Calculated properties

formula & space group & functional & decrease in cohesive energy E_coh with diffusion Monte Carlo (DMC) [eV/atom] \\
\hline
alpha-MgCl2 & R-3m & derived from diffusion Monte Carlo on cohesion (with LDA's fixed nodes, against r2SCAN+rVV10) & 0.13 \\
SbTeBr & P3m1 & derived from diffusion Monte Carlo on cohesion (with LDA's fixed nodes, against r2SCAN+rVV10) & 0.20 \\